Calculated properties

Q: What does HSE give for interstitial H near the Si(001)/Si₄O₅N₂ interface (5.5 Å into the Si from interface 1, bonded to 2 Si at charge +1, bonded to 1 Si at charge -1) (remark: one site in one model; a metastable level; this method missed its lab check)?
A: The transition level above valence band of Si (+1/0) is 0.90 eV, the transition level below conduction band of Si (+1/0) is 0.22 eV, the transition level above valence band of amorphous Si4O5N2 (+1/0) is 3.41 eV and the transition level below conduction band of amorphous Si4O5N2 (+1/0) is 2.59 eV.

Q: What does HISS give for In on Si's site near the interface of SiO2 on Si(001) (3.6 Å into the Si from interface 1) (remark: one site in one model; one charge is only metastable; the same calculation in HSE06 missed its lab check)?
A: The transition level above valence band of Si (+1/0) is -0.10 eV.

Task: estimate the HSE result for an O vacancy near the interfaces of HfO₂ over SiO₂ on Si(001) (0.1 Å into the amorphous SiO2 from interface 2, the first interface of SiO2 with HfO2, at a site bonded to 2 Hf + 1 Si) (remark: one site in one model; not converged with the cell's size; this method missed its lab check).
Answer: transition level above valence band of Si (+2/0) 0.34 eV, transition level below conduction band of Si (+2/0) 0.79 eV, transition level above valence band of amorphous SiO2 (+2/0) 3.85 eV, transition level below conduction band of amorphous SiO2 (+2/0) 3.62 eV, transition level above valence band of amorphous HfO2 (+2/0) 3.54 eV and transition level below conduction band of amorphous HfO2 (+2/0) 2.02 eV

Q: What does HSE give for a Si vacancy near the interface of Si3N4 on Si(001) (5.5 Å into the Si from interface 2, at a site bonded to 4 Si) (remark: one site in one model; this method missed its lab check)?
A: The transition level above valence band of Si (0/-1) is 1.07 eV, the transition level below conduction band of Si (0/-1) is 0.06 eV, the transition level above valence band of amorphous Si3N4 (0/-1) is 2.47 eV and the transition level below conduction band of amorphous Si3N4 (0/-1) is 1.98 eV.

Task: estimate the HISS result for missing O atom near the interface of a HfO₂ film on Si(001) (0.3 Å into the amorphous HfO2 from interface 1, the upper (001) face of Si against HfO2, at a site bonded to 1 Hf + 2 Si) (remark: one site in one model; one charge is only metastable; the defect moves or rebonds away from this site; a nearby site is lower; a lower structure may be missing; the same calculation in HSE06 missed its lab check).
Answer: transition level above valence band of Si (+2/0) -0.05 eV